Simulation summary

## CaMn₂P₂ (P3̄m1)
HSE results
computed E_g: 1.54 eV

## AsS₂ (P2₁)
an optimally tuned hybrid (PBE-based) results
tuned percentage of short-range HF exchange: 25.4 %
spread Ω of the Wannier function used in the optimal tuning: 2.30 Å²

## Sr3In (P63/m)
r²SCAN results
atomic volume: 43.2 Å^3/atom

## CaPtIn₂ (010) surface (Cmcm)
r2SCAN+rVV10 results
surface energy per unit area: 0.99 J m-2

## Ti₆CSe₂ (101̄0) surface (P6̄2m)
r²SCAN results
surface energy per unit area: 1.01 J m-2

## V₃MoO₆ (R3)
r2SCAN+U results
highest longitudinal piezoelectric charge constant: 1.6 pC/N
highest longitudinal piezoelectric stress constant: 0.52 C/m²
max. clamped-film piezoelectric constant e31,f: 0.12 C/m²
hydrostatic piezoelectric charge coefficient: 1.9 pC/N
minimum principal piezoelectric strain coefficient for a field along the polar axis: -1.2 pC/N
largest shear piezoelectric strain constant: 2.6 pC/N

## Cd₂Zn₂Te₃S (C2)
strained cells' levels (r2SCAN, without spin-orbit coupling) results
conduction-band deformation potential: 5.4 eV

## MnPt₆Cu (Fm3̄m)
r2SCAN+DMFT at 600 K with a fixed double counting results
resistivity change with the assumed scattering rate scaled by 0.1: 69 %

## MgSnP₂ (I4̄2d)
r2SCAN+rVV10 results
formation energy per atom: -0.40 eV atom⁻¹

## Ho₂Ir₂Zn (Immm)
r²SCAN results
formation energy per atom: -0.90 eV atom⁻¹

## Zr₅Al₃ (I4/mcm)
r²SCAN results
bulk modulus B: 107 GPa

## SrBi₃O₆ (R3̄)
GGA-PBEsol results
computed E_g: 0.00 eV